r2SCAN+rVV10 gives a sheet of LiSO3F (C2/m) (1 layer) a ⟨d_NN⟩ of 1.536 Å, a z_max − z_min of the atomic positions of 5.879 Å, a lattice parameter a of 7.374 Å and a unit cell dimension b of 8.349 Å.
PBEsol predicts that the Bi3AsTe3(010) surface (P21/m) (4.3 Å film) has a ⟨d_NN⟩ of 2.811 Å, a geometric slab thickness excluding atomic radii of 3.001 Å and a separation of the closest pair of atoms of 2.736 Å.
r2SCAN+rVV10 gives a sheet of WReS4 (Pmmn) (3 layers) a ⟨d_NN⟩ of 2.384 Å, a z_max − z_min of the atomic positions of 15.63 Å and a mean spacing of neighbouring layers of 6.204 Å.
r²SCAN gives the (100) surface of Ta2Al3 (Fdd2) (9.1 Å film) a ⟨d_NN⟩ of 2.656 Å, a geometric slab thickness excluding atomic radii of 8.411 Å and a separation of the closest pair of atoms of 2.530 Å.
r²SCAN gives the (11-20) surface of Ta2WMoP4 (P-6m2) (8.1 Å film) a ⟨d_NN⟩ of 2.430 Å, a geometric slab thickness excluding atomic radii of 6.796 Å and a separation of the closest pair of atoms of 2.375 Å.
HSE06 gives the (100) surface of Li5CuO4 (C2/m) (8.9 Å film) a ⟨d_NN⟩ of 1.809 Å, a geometric slab thickness excluding atomic radii of 8.687 Å and a separation of the closest pair of atoms of 1.737 Å.
HSE06+D3 predicts that a freestanding sheet of Hf3S5Te (P31m) (4 layers) has a ⟨d_NN⟩ of 2.564 Å, a z_max − z_min of the atomic positions of 22.14 Å and a mean spacing of neighbouring layers of 6.280 Å.
r²SCAN gives the GaPt3(101) surface (I4/mcm) (9.0 Å film) a ⟨d_NN⟩ of 2.560 Å, a geometric slab thickness excluding atomic radii of 7.018 Å and a separation of the closest pair of atoms of 2.503 Å.
HSE06 gives the SrSiAs2(110) surface (I-42d) (10.1 Å film) a ⟨d_NN⟩ of 2.492 Å, a geometric slab thickness excluding atomic radii of 8.925 Å and a separation of the closest pair of atoms of 2.207 Å.
HSE06 predicts that the (11-20) surface of Al5PAsSb3 (R3m) (6.3 Å film) has a ⟨d_NN⟩ of 2.499 Å, a geometric slab thickness excluding atomic radii of 4.931 Å and a separation of the closest pair of atoms of 2.317 Å.
HSE06 gives the GaBaLiP2(110) surface (C2/m) (7.6 Å film) a ⟨d_NN⟩ of 2.453 Å, a geometric slab thickness excluding atomic radii of 7.837 Å and a separation of the closest pair of atoms of 2.111 Å.
HSE06 predicts that the Cu3TlSe2(110) surface (C2/m) (11.1 Å film) has a ⟨d_NN⟩ of 2.511 Å, a geometric slab thickness excluding atomic radii of 11.06 Å and a separation of the closest pair of atoms of 2.274 Å.
r²SCAN gives the GaPd2Sc2(100) surface (Immm) (8.5 Å film) a ⟨d_NN⟩ of 2.619 Å, a geometric slab thickness excluding atomic radii of 6.622 Å and a separation of the closest pair of atoms of 2.528 Å.
PBEsol predicts that a (10-10) film of Fe3Ga (about 13 Å thick, with Ni for the outermost Fe) has a ⟨d_NN⟩ of 2.456 Å, a z_max − z_min of the atomic positions of 11.82 Å and a distance from a substituted site to the nearest host atom in the film of 2.392 Å.
r²SCAN gives the SnNbTiHf(110) surface (P4mm) (7.4 Å film) a ⟨d_NN⟩ of 2.828 Å, a geometric slab thickness excluding atomic radii of 5.640 Å and a separation of the closest pair of atoms of 2.756 Å.
PBEsol predicts that a (11-20) thin film of AlGa2Ni2 (about 8 Å thick (on the ordered crystal's own axes), with In for the outermost Al) has a ⟨d_NN⟩ of 2.397 Å, a z_max − z_min of the atomic positions of 6.903 Å and a distance from a substituted site to the nearest host atom in the film of 2.530 Å.